One He atom in hydrogenated amorphous silicon carbonitride (a-SiCN:H, 39 at.% H, Si36N22C28H54 cell) (at the minimum-energy site of one simulation cell, centre 2.29 Å from the closest atom of the guest-free glass, closest contact He···H = 2.30 Å) was studied in PBE0-D3(BJ) on r²SCAN+rVV10 geometries (remark: not checked against measurements; the glass is a bond-switching model), where its dissolution energy (referenced to the free gas, negative if favorable) equals -0.04 eV.